Simulation summary

SiH<sub>4</sub> on Ir(211) in the presence of preadsorbed acac (1.6 ligands/nm²), 1.82 nm² cell, acac: acetylacetonate by r2SCAN+rVV10//rev-vdW-DF2 (remark: the same calculation in rev-vdW-DF2 missed its lab check on clean surfaces; the layer rearranges into a lower form than its reference; it may split as it lands; the search may have missed a lower arrangement of the layer) => adsorption energy, with more negative values meaning stronger binding -0.25 eV
gaseous C2H5F, name: fluoroethane by binary-encounter-Bethe (BEB) theory on G0W0 levels//ωB97X-D3(BJ) (remark: this method missed its lab check) => peak value of the total electron ionisation cross-section Q<sub>ion</sub> 6.69 Å²
lone Zn adatom on stepped Ti(0001) at the B step (triangular microfacet) by transition-state theory on PBEsol (remark: the same calculation in r2SCAN+rVV10 missed its lab check on barriers) => jump rate per path parallel to the step at its foot, 25 °C 4.8e+08 s⁻¹, jump rate per path parallel to the step at its foot, 100 °C 2.6e+09 s⁻¹, jump rate per path parallel to the step at its foot, 250 °C 1.7e+10 s⁻¹, jump rate per path parallel to the step at its foot, 400 °C 5e+10 s⁻¹
In-Ga-Zn oxide (amorphous, 1:2:1 metal atomic ratio), Ga atom (neighbours O at 1.81, 1.86, 1.88 and 1.98 Å; nearest metal Ga at 2.78 Å; 2.11 Å from the defect) at an O vacancy (charge +2; the missing O was bonded to 1 In and 2 Ga; nearest metals Ga at 2.1 Å, Ga at 2.3 Å, In at 3.2 Å, In at 3.4 Å and Ga at 3.5 Å) by HSE06 on r2SCAN geometries (remark: such values missed their lab check; a learned potential made the glass; the structure isn't a minimum in HSE06; includes a lasting rearrangement of the glass) => C_Q (e²qQ/h) of ⁷¹Ga 34.0 MHz, asymmetry parameter of the nuclear quadrupole interaction 0.25
monoclinic hafnium oxide, H–Ca complex (H<sub>i</sub>–Ca<sub>Hf</sub>), overall spin moment 1 μB when the defect charge is 0, 0 μB when it is -1 by DD-r2SCAN (remark: one charge is never the lowest (negative U); such barriers missed their lab check, and real ones can be far lower) => classical barrier for electron capture at charge state 0 (configuration-coordinate diagram) 2.16 eV
rhombohedral molybdenum disulfide, S-site Si, at the 3a Wyckoff position with 3 Mo nearest neighbours, average distance 2.40 Å by DD-RSH-CAM (remark: a lower state may be missing) => (−/2−) defect level below the bottom of the conduction band 0.34 eV
reaction of HF<sub>2</sub>⁻ with the SiGe oxide model cluster Ge(OH)F<sub>2</sub>-OSiH<sub>3</sub> in water that breaks the Ge–O bond, 3 extra explicit H2O, [etchant] = 1 M, associative pathway by ωB97M-V/C-PCM//B3LYP-D4 (remark: this method missed its lab check; in ωB97M-V/SMD it lies below a neighboring minimum, so is no barrier from that side) => Gibbs free energy difference ΔG at 25 °C of transition state 1 (Ge-F formation accompanied by H transfer) with respect to the sum of the isolated reactants 14.5 kJ mol⁻¹, free energy of the H-transfer transition state TS3 relative to the isolated reactants at 25 °C -48.8 kJ mol⁻¹
the gas-phase dissociative ionization e⁻ + WF6(thf) → WF5(thf) + F⁺ + 2 e⁻, thf: tetrahydrofuran by B2GP-PLYP-D3(BJ)//ωB97X-D3(BJ) (remark: not checked against measurements) => 0 K thermochemical limit for the reaction 21.10 eV
gas-phase conversion of BCl<sub>3</sub> to BCl<sub>2</sub>PH<sub>2</sub> via protonolysis by PH<sub>3</sub> with release of HCl by transition-state theory with Eckart tunneling on PBE0-D3(BJ)//ωB97X-D3(BJ) (remark: the same calculation in ωB97M-V missed its lab check on rates) => log10 rate constant (cm3 molecule-1 s-1, 100 °C, high-P limit) -28.0, log10 rate constant (cm3 molecule-1 s-1, 200 °C, high-P limit) -24.8, log10 rate constant (cm3 molecule-1 s-1, 300 °C, high-P limit) -22.6, log10 rate constant (cm3 molecule-1 s-1, 400 °C, high-P limit) -21.0
Mg at the Σ3 (111)[1-10] symmetric tilt grain boundary in bcc W, one solute atom per 0.70 nm² by DFT-PBEsol (remark: only its sign in r2SCAN was checked against measurements) => free-surface minus interface segregation energy per solute atom (Rice-Wang, negative = embrittling), with the most stable site on either fracture surface -1.66 eV
lone Ti adatom on stepped Rh(111) at the B step (triangular microfacet) by RPBE (remark: the same calculation in r2SCAN+rVV10 missed its lab check on barriers) => diffusion barrier for hops on the terrace above the step 0.270 eV, edge-diffusion activation barrier at the lower step edge (hop mechanism) 0.125 eV, step-descent barrier by hopping, from the upper step edge 0.754 eV, E<sub>ES</sub> (hopping), descent saddle relative to terrace saddle 0.611 eV, activation energy for step descent via the exchange mechanism, starting at the upper edge 0.206 eV, Ehrlich–Schwoebel barrier for exchange (step-descent saddle energy minus terrace saddle energy) 0.064 eV
gaseous SiHMe2, name: hydridodimethylsilicon by binary-encounter-Bethe (BEB) theory on G0W0 levels//ωB97X-D3(BJ) (remark: not checked against measurements) => Maxwellian electron-impact ionization rate coefficient at T<sub>e</sub> = 2 eV 4.6e-16 m³/s, Maxwellian electron-impact ionization rate coefficient at T<sub>e</sub> = 3 eV 3e-15 m³/s, Maxwellian electron-impact ionization rate coefficient at T<sub>e</sub> = 5 eV 1.7e-14 m³/s, Maxwellian electron-impact ionization rate coefficient at T<sub>e</sub> = 10 eV 8.2e-14 m³/s
OsAl in Pm-3m, Y migration by the vacancy mechanism, on Os's site, paired with a vacancy of Os by PBEsol on r2SCAN geometries (remark: the same calculation in r2SCAN missed its lab check; an upper bound) => activation energy for diffusion with a frozen-in vacancy concentration 2.69 eV
α-Al2O3 in R-3c, Cr on Al's site, charge +2, spin 1/2, about C1 symmetry, nucleus: Cr with 6 O at 1.68 to 1.98 Å, part of the defect and with the most spin by DFT-HSE06 (remark: transition-metal guests' couplings missed their lab check; the orbital term is left out, and may be large) => weakest principal component of the chromium-53 hyperfine interaction -0.45 MHz, ⁵³Cr A-tensor principal component of second-largest magnitude 5.73 MHz, largest-magnitude principal value of the ⁵³Cr hyperfine tensor 80.8 MHz, core-polarisation term in a<sub>iso</sub>(⁵³Cr) 65.3 MHz
β-Si3N4 in P63/m, B on Si's site next to O on N's site, on the N site with 3 Si neighbours at a mean 1.73 Å, net spin 0 μB at charge 0 and 1 μB at charge -1 by HISS (remark: one charge is never the lowest (negative U); from an extrapolated curve; such barriers missed their lab check, and real ones can be far lower) => nonradiative electron capture barrier in the Marcus approximation, charge state 0 before capture 0.16 eV
diffusion of the Si self-interstitial along the coincidence interface of Si-terminated NiSi2(111) with Ta-terminated WC-type TaN(0001), surface cell ratio 7:12, misorientation 10.9°, ε1 = -1% and ε2 = -1% in TaN by DFT-PBEsol (remark: the same calculation in r2SCAN missed its lab check; an idealized interface; a path might leave an antisite behind) => activation energy for migration along [-101] 1.80 eV, activation energy for migration along [1-21] 1.80 eV